{"compound": "Cr2O3", "space_group": "R-3c, No. 167", "method": "GGA-PBE", "remark": "in its own antiferromagnetic order", "net magnetization [Bohr magnetons per atom]": 0.00}
{"compound": "HoIr", "space_group": "Pm-3m", "method": "r2SCAN0", "remark": "in its own antiferromagnetic order; 4f moments left out", "net magnetization [Bohr magnetons per atom]": 0.00}
{"compound": "CsCl-type ZrCo", "method": "revTPSS", "net magnetization [Bohr magnetons per atom]": 0.48}
{"compound": "TbMnO3", "space_group": "Pnma", "method": "HSE06", "remark": "in its own antiferromagnetic order; 4f moments left out", "net magnetization [Bohr magnetons per atom]": 0.00}